Computed values

At the DD-PBE0 on HSE06 geometries level, Cd on Ga's site next to a vacancy of N in wurtzite GaN [P63mc] (charge +1, spin 1/2, about Cs symmetry, nucleus: Cd with 3 N at 2.17 to 2.18 Å, part of the defect and with the most spin) (remark: this charge is never the stable one; the isotropic part lacks core polarization) shows an isotropic ¹¹¹Cd hyperfine coupling a of -379 MHz and an axial ¹¹¹Cd hyperfine coupling b (A∥ = a + 2b) of -55.4 MHz.